Calculated properties

the reaction HCOOH* → CHOH* + O* on Ru(0001) precovered with 1.3 (Cp) per nm², 1.59 nm² cell | optB88-vdW//rev-vdW-DF2 (remark: the same calculation in rev-vdW-DF2 missed its lab check on clean surfaces' barriers; the clean surface's cell may differ in width) | energy of the transition state less that on the clean surface, both relative to the gas: 0.19 eV
reaction Mo(PhEt)2* → Mo(PhEt)* + PhEt* on Mo(321) precovered with 7.8 H per nm², 1.67 nm² cell, PhEt: ethylbenzene | rev-vdW-DF2 (remark: this method missed its lab check on clean surfaces' barriers; DFT didn't follow the whole path) | energy of the transition state less that on the clean surface, both relative to the gas: 0.89 eV
reaction Rh(hfac)(CO)2* + O* → Rh(hfac)(CO)* + CO2* on Rh(211) precovered with 5.6 O per nm², 1.78 nm² cell, hfac: hexafluoroacetylacetonate | optB88-vdW//rev-vdW-DF2 (remark: the same calculation in rev-vdW-DF2 missed its lab check on clean surfaces' barriers; the barrier may be too high, as the path starts above the reactants' lowest state; the clean surface's value is doubtful; the barrier may be too low, as DFT didn't follow the whole path; it binds differently on the clean surface; the clean surface's cell may differ in width) | energy of the transition state less that on the clean surface, both relative to the gas: 2.63 eV
the reaction Ir(CH2CHCH2)3* → Ir(CH2CHCH2)2(CH2CCH2)* + H* on Ir(211) precovered with 7.7 O per nm², 1.82 nm² cell | RPBE//rev-vdW-DF2 (remark: it binds differently on the clean surface) | energy of the transition state less that on the clean surface, both relative to the gas: 4.81 eV
reaction NiCp(NO)* → Ni(cyclo[CCHCHCHCH])(NO)* + H* on Al/Ni-terminated NiAl(110) precovered with 12.8 Al per nm², surface cell area 0.94 nm² | optB88-vdW//rev-vdW-DF2 (remark: the same calculation in rev-vdW-DF2 missed its lab check on clean surfaces' barriers; the surface itself rearranges; the barrier may be too low, as DFT didn't follow the whole path; it binds differently on the clean surface) | energy of the transition state less that on the clean surface, both relative to the gas: -1.27 eV